First-principles data

When Sc$_2$BiAlO$_6$ (R$\bar{3}$) is calculated with AM05, the volume is 12.4 Å³/atom.
We ran optB86b-vdW on rhombohedral NiS and found that its density of states within about 0.2 eV of the Fermi level is 0.471 states/eV per atom.
We ran DFT (PBEsol) on a (100)-oriented ordered W$_{0.5}$Mo$_{0.5}$ surface (Cmmm) (4.7 Å film) and found that its surface energy is 4.14 J/m2.
We ran MACE-MPA-0 (machine-learned potential) on AgFeAs (P4/nmm) and found that its formation energy is -0.02 eV/atom.